Formula  Symmetry  Theory  Energy of formation [eV per atom]
Cu$_2$In$_2$Sn  P-3m1  DFT (r2SCAN)  0.1